First-principles data

Task: estimate the PBEsol on rescaled r²SCAN geometries result for an interstitial boron atom paired with a substitutional chlorine atom on the copper site in Cu in Fm-3m (108-atom host supercell, defects separated by 1.95 Å, no host atom adjacent to both, 5 copper atoms next to the boron) (remark: not checked against measurements; the lone B has another site of nearly the same energy).
Answer: binding energy of the complex (positive if association is favoured) -0.069 eV

Task: estimate the RPBE on r²SCAN+rVV10 geometries result for one Li atom on free-standing monolayer 1T-HfSe2 with one Se vacancy in the upper face (remark: the same calculation in r2SCAN+rVV10 missed its lab check; a site away from the opening is lower).
Answer: E_sheet + E_free atom − E_sheet+atom at the most stable site 2.20 eV and ΔE_min (ref. adatom on pristine sheet) 0.24 eV

Task: estimate the r²SCAN+rVV10 result for single Rh atom on freestanding monolayer 1H-MoS2 with one Mo and its six coordinating S atoms removed (remark: this method missed its lab check; includes a lasting relaxation of the sheet; the empty opening is metastable).
Answer: E_sheet + E_free atom − E_sheet+atom at the most stable site 7.21 eV, most favorable site energy measured from bulk rhodium -1.42 eV and ΔE_min (ref. adatom on pristine sheet) -4.22 eV

Task: estimate the RPBE on r²SCAN+rVV10 geometries result for one Mn atom on free-standing graphene with a 21.8° tilt boundary of pentagons and heptagons (remark: the same calculation in r2SCAN+rVV10 missed its lab check).
Answer: E_sheet + E_free atom − E_sheet+atom at the most stable site 0.30 eV, transition-state energy for penetration relative to the free atom 4.09 eV, ΔE_min (ref. adatom on pristine sheet) -0.54 eV and saddle-point energy for permeation through the sheet, relative to an adatom on the pristine sheet 3.85 eV

Task: estimate the r²SCAN+rVV10 result for single Fe atom on unsupported 1H-phase WS2 monolayer with one substitutional O at an upper-face S site (remark: this method missed its lab check).
Answer: E_sheet + E_free atom − E_sheet+atom at the most stable site 1.67 eV, transition-state energy for penetration relative to the free atom 1.63 eV, most favorable site energy measured from bulk iron 3.22 eV, relative energy of the pass-through transition state (zero: Fe atom in its bulk) 6.51 eV, ΔE_min (ref. adatom on pristine sheet) -0.02 eV and saddle-point energy for permeation through the sheet, relative to an adatom on the pristine sheet 3.28 eV

Task: estimate the RPBE on r²SCAN+rVV10 geometries result for single Ag atom on unsupported graphene with a six-carbon pore, one hexagon in size, whose 6 pore-edge atoms are substituted by O (remark: the same calculation in r2SCAN+rVV10 missed its lab check).
Answer: E_sheet + E_free atom − E_sheet+atom at the most stable site -0.23 eV, transition-state energy for penetration relative to the free atom 0.59 eV, ΔE_min (ref. adatom on pristine sheet) -0.01 eV and saddle-point energy for permeation through the sheet, relative to an adatom on the pristine sheet 0.35 eV

Task: estimate the HSE06+rVV10 on r²SCAN+rVV10 geometries result for one Sr atom on free-standing monolayer 1H-WS2 with two S vacancies, one in each face and as close as they can be (remark: the same calculation in r2SCAN+rVV10 missed its lab check).
Answer: E_sheet + E_free atom − E_sheet+atom at the most stable site 3.52 eV, transition-state energy for penetration relative to the free atom 4.67 eV, ΔE_min (ref. adatom on pristine sheet) -2.48 eV and saddle-point energy for permeation through the sheet, relative to an adatom on the pristine sheet 5.71 eV

Task: estimate the r2SCAN result for the O-S pair, with O interstitial and S substituting off-center for Al, in Al in Fm-3m (supercell of 108 sites, d(O–S) = 2.79 Å, no host neighbors in common, CN(O–Al) = 3, CN(S–Al) = 3) (remark: not checked against measurements; may include binding to the vacancy beside S).
Answer: binding energy of the complex (positive if association is favoured) 0.139 eV